Simulation summary

Crystal & Symmetry & Theory & Result \\
\hline
monoclinic K2SrPaS4 & P2/m, #10 & r2SCAN+rVV10 & site moments (Pa) 0.93 μB \\
tetragonal YHfRh2 & P4/mmm, #123 & DFT (r2SCAN) & width of hyperbolic range 0.00 eV; mean interband ε2 from 800 to 2500 nm 23 \\
cubic Ra2NdPtO6 & Fm-3m, #225 & DFT (r2SCAN) & volume 16 Å³ per atom \\
cubic LaYIn4 & F-43m, #216 & DFT (r2SCAN) & wavelength (dip in reflectance) 460 nm; reflectance (dip in reflectance) 50 % \\
monoclinic Ag3BiF8 & P2, #3 & DFT (r2SCAN) & states at the Fermi level per eV per atom of its element (Ag 4d) 0.15; states at the Fermi level per eV per atom of its element (Bi 6s) 0.002; states at the Fermi level per eV per atom of its element (Bi 6p) 0.005; states at the Fermi level per eV per atom of its element (F 2p) 0.024 \\
cubic ScTaFe4 & F-43m, #216 & DFT (r2SCAN) & nearest neighbours (Fe–Fe) 2.45 Å; nearest neighbours (Sc–Fe) 2.88 Å; nearest neighbours (Ta–Fe) 2.88 Å \\
triclinic C8H28Cl8N4O2Sn & P-1, #2 & r2SCAN+rVV10 & electron effective mass 2.30 electron masses \\
hexagonal neodymium orthophosphate (NdPO4) & P6222, #180 & DFT (r2SCAN) & mean Bader charge (Nd) 2.36 e; mean Bader charge (P) 3.88 e; mean Bader charge (O) -1.56 e \\